Calculated properties

compound  space group  system  method  calculated minimum direct band gap [eV]
ordered W0.25Mo0.75S2  Pmm2  biaxially strained by -1.5% in the (010) plane  PBE+D3(BJ)  1.311